GGA-PBEsol gives the (010) facet of α-HGaO₂ (4.5 Å film) an E_vac − E_CBM of 5.69 eV.
GGA-PBEsol gives Al₃InSb₃N in R3m, No. 160 a formation energy of -0.09 eV/atom.
GGA-PBE gives Cu₂InAlO₄ in C2/m, No. 12 a bulk modulus K of 141 GPa.
DFT-LDA gives a neutral In vacancy (site 1 of 7) in In7AlAs6Sb2 in Pm (32-atom cell) a calculated gap between the highest occupied and lowest unoccupied levels of 0.000 eV.
HSE06@PBE gives the (11-20) facet of Ga₂AlP₃ in P3m1, No. 156 (5.7 Å film) an ionisation energy of 5.95 eV.
GGA-PBEsol predicts that the (001) facet of Zr₂AlN₃ in I4/mmm, No. 139 (20.0 Å film) has an avg. NN distance rNN of 2.080 Å, a slab thickness between the outermost nuclei of 17.49 Å and a shortest nearest-neighbor distance of 1.957 Å.
GGA-PBE gives the (101) facet of ordered Ba₀.₅Sr₀.₅Cl₂ in P4/mmm, No. 123 (12.3 Å film) an E_vac − E_CBM of 1.87 eV.
PET-OMat-S (machine-learned potential) predicts that CdMnTe₂ in P-3m1, No. 164 has a single-crystal elastic constant C44 of 6.72 GPa.
DFT-LDA gives CsHgSbSe₂S in Cmc2₁, No. 36 a calculated band gap of 0.91 eV.
DFT-LDA gives neutral Ti on the Cu site in TiCu in P4/nmm, No. 129 (under -1.5% of biaxial strain in the (001) plane, 32-atom cell) a density of states N(E) averaged over approximately EF ± 0.4 eV of 0.745 states/eV per atom.
GGA-PBE gives FeGe₂TaO₆ in Fm-3m, No. 225 a formation energy of -1.43 eV/atom.
GGA-PBE predicts that neutral Sn on the Bi site (next to 1 Sn and 3 Zn) in ZnSnBi₂ in R3m, No. 160 (28-atom cell) has a density of states N(E) averaged over approximately EF ± 0.4 eV of 0.254 states/eV per atom.
GGA-PBE gives the (111) facet of L12 Pd₃Fe (8.8 Å film) a net magnetic moment μ of 1.05 μB/atom.
GGA-PBE gives the (110) facet of ordered Al₀.₅Ga₀.₅As in P4/mmm, No. 123 (10.7 Å film) a WF of 4.70 eV.
r²SCAN gives neutral Sc on the Al site in MgSc₄CdAl₂ in R-3m, No. 166 (32-atom cell) a density of states N(E) averaged over approximately EF ± 0.4 eV of 0.815 states/eV per atom.
GGA-PBE gives the (001) surface of θ-Al2O3 in C2/m (22.0 Å film) an ionisation energy of 6.55 eV.